With DFT-PBEsol, we obtain for polar orthorhombic (Pca21) HfO2 with Be on 3.12% of the cation sites and compensating vacancies on 1.56% of the O sites ((001) film at -2% biaxial strain, one quasi-random Hf31BeO63 cell) (remark: not checked against measurements) a computed band gap Eg (counting any defect levels) of 3.81 eV.